PET-OMat-S (machine-learned potential) predicts that Cs2Hg2Te3 [C2/m] has a B_0 of 11 GPa.
SevenNet-l3i5 (machine-learned potential) predicts that K2NbVS4 [P-6m2] has a B_0 of 58 GPa.
PET-OMat-S (machine-learned potential) gives Ge4RuCo4Ni [P4/mmm] a B_0 of 164 GPa.
MACE-MPA-0 (machine-learned potential) predicts that BaMg5Ni2 [Immm] has a B_0 of 35 GPa.
Stillinger-Weber (force field) gives ordered Zn0.2Cd0.8Se0.4Te0.6 [Cm] a B_0 of 50 GPa.
PET-MAD-S 1.6 (machine-learned potential) predicts that V4GaSi [P4/mmm] has a B_0 of 167 GPa.
SevenNet-l3i5 (machine-learned potential) gives Ta3CP [Cmcm] a B_0 of 215 GPa.
MACE-MPA-0 (machine-learned potential) gives MoPd3 [R-3m] a B_0 of 180 GPa.
MACE-MPA-0 (machine-learned potential) gives Ti6In2C [Fm-3m] a B_0 of 109 GPa.
N12 gives BaMgPb [P4/nmm] a B_0 of 27 GPa.
MACE-MPA-0 (machine-learned potential) gives Ag4CuAl5 [P4/mmm] a B_0 of 85 GPa.
PET-OMat-S (machine-learned potential) predicts that HfSnPt2S8 [C2/m] has a B_0 of 42 GPa.
r²SCAN predicts that Mg5Ag6Al [Immm] (on the lattice of Mg5Ag6In) has a B_0 of 64 GPa.
PBEsol gives Y2PdZnO6 [R-3] a B_0 of 119 GPa.
PBEsol gives LaPdAs [I4_1md] a B_0 of 105 GPa.
PET-MAD-S 1.6+D3(BJ) (machine-learned potential) predicts that In2TeSe [P3m1] (P3m1 order with 17% unlike pairs) has a B_0 of 27 GPa.
PBEsol predicts that Sr4Rh3P [Pmm2] has a B_0 of 48 GPa.
PET-OMat-S (machine-learned potential) predicts that HgIn4Sb4Te [R3m] has a B_0 of 36 GPa.
SevenNet-0 (machine-learned potential) gives SrZn2F6 [C2/m] a B_0 of 58 GPa.
PET-OMat-S (machine-learned potential) gives Ta2MnRu3 [P4/mmm] a B_0 of 215 GPa.
PBEsol gives B20 PtAl [P213] a B_0 of 203 GPa.
PET-OMat-S (machine-learned potential) predicts that Ba2SrIn2As4 [C2/m] has a B_0 of 34 GPa.
r²SCAN gives dititanium carbide [P-3m1] a B_0 of 144 GPa.
PET-MAD-S 1.6 (machine-learned potential) gives TaSiC2 [P3m1] a B_0 of 207 GPa.